Computed values

Within HSE06 ΔSCF on r²SCAN+rVV10 geometries, a Cl atom (bonded to Ge of the surface) of reacted PCl3 (split into Cl2P (on Ge) and Cl (on Ge)) on Ge(100)-p(2×2) (clean, buckled dimers) (coverage 0.78 per nm²) (remark: its lab check passed, but had no case like this; other products may be lower) is found to have a binding energy Eb of the chlorine 2p3/2 level with respect to the vacuum level of the surface without adsorbates (calibrated to one measured line) of 203.05 eV.
A Cl atom (bonded to Ir of the surface) of reacted GaCl3 (split into Cl2Ga (on Ir) and Cl (on Ir)) on Ir(111)-(2×2) with 0.25 ML of O in fcc sites (coverage 0.98 per nm²) was studied in r²SCAN ΔSCF on r²SCAN+rVV10 geometries (remark: its lab check passed, but had no case like this; other products may be lower), where its Cl 2p3/2 core-level binding energy (CLBE, Fermi-level reference, aligned to one measured peak) equals 196.82 eV.
A Cl atom (in Cl5Si2; bonded to Si, and to Cu of the surface; Cl-Si 2.17 Å, Cl-surface Cu 2.55 Å) of reacted Si2Cl6 (split into Cl5Si2 (on Cu) and Cl (on Cu)) on bare Cu(100) (coverage 0.99 per nm²) was studied in PBEsol ΔSCF on r²SCAN+rVV10 geometries (remark: its lab check passed, but had no case like this; other products may be lower), where its Cl 2p3/2 core-level binding energy (CLBE, Fermi-level reference, aligned to one measured peak) equals 199.12 eV.